Crystal	Symmetry	Method	Total magnetic moment per atom [Bohr magnetons per atom]
monoclinic Fe2NaO3	No. 8	r2SCAN+U	0.00
Ta3NiSe	P4/mmm	r2SCAN+rVV10	0.00